With PBEsol on HSE06 geometries, we obtain for S on the N site paired with a N-site vacancy in AlN (aluminium nitride) (charge +1, spin 1/2, about C1 symmetry, nucleus: Al with 4 N at 1.88 to 1.89 Å, 6.02 Å from the atom with the most spin) (remark: the isotropic part lacks core polarization) an isotropic ²⁷Al hyperfine coupling a of 16.1 MHz and an axial ²⁷Al hyperfine coupling b (A∥ = a + 2b) of 1.40 MHz.
Calculations on Tc on the Al site in alpha-aluminium oxide (#167) (charge 0, spin 1, about C1 symmetry, nucleus: Al with 6 O at 1.85 to 1.98 Å, 3.51 Å from the atom with the most spin) with DD-PBE0 on HSE06 geometries (remark: the isotropic part lacks core polarization) yield an isotropic ²⁷Al hyperfine coupling a of 5.19 MHz and an axial ²⁷Al hyperfine coupling b (A∥ = a + 2b) of 0.74 MHz.